First-principles data

Q: What does r2SCAN on HSE06 geometries give for the complex formed by a Sr-for-Zr substitution and a Nb-for-Zr substitution (Sr_Zr–Nb_Zr) in monoclinic zirconia (charge 0, spin 1/2, about C1 symmetry, nucleus: Zr with 7 O at 2.03 to 2.48 Å, 2.04 Å from the atom with the most spin) (remark: this charge is never the stable one)?
A: The ⁹¹Zr quadrupole coupling constant C_Q is 30.5 MHz and the Voronoi spin population of the atom is -0.016 electrons.